r²SCAN predicts that B on Ge's site next to P on Ge's site in zinc-blende SiGe (F-43m) (an ordered alloy, charge 0) (remark: such values missed their lab check; one k-point can split like atoms by about 0.3 eV) has a Ge 2p ΔBE (initial state, defective minus perfect crystal, 4-atom average at 3.3 Å from the defect center) of 0.04 eV, a Ge 2p ΔBE (initial state, defective minus perfect crystal, 2-atom average at 4.3 Å from the defect center) of -0.06 eV, an initial-state shift in Ge 2p core-electron binding energy (ΔCEBE) from its perfect-crystal value, for a single atom 5.1 Å from the defect center of -0.08 eV, a Ge 2p ΔBE (initial state, defective minus perfect crystal, 3-atom average at 5.2 Å from the defect center) of 0.12 eV and an initial-state shift in Ge 2p core-electron binding energy (ΔCEBE) from its perfect-crystal value, for a single atom 5.9 Å from the defect center of 0.18 eV.

r²SCAN predicts that the complex formed by substitutional sulfur and interstitial oxygen in diamond-cubic germanium (at the measured lattice, charge 0) (remark: such values missed their lab check; one k-point can split like atoms by about 0.3 eV) has an initial-state shift in Ge 2p core-electron binding energy (ΔCEBE) from its perfect-crystal value, for a single atom 4.5 Å from the defect center of -0.22 eV, an initial-state shift in Ge 2p core-electron binding energy (ΔCEBE) from its perfect-crystal value, for a single atom 4.7 Å from the defect center of -0.29 eV and an initial-state shift in Ge 2p core-electron binding energy (ΔCEBE) from its perfect-crystal value, for a single atom 4.8 Å from the defect center of 0.07 eV.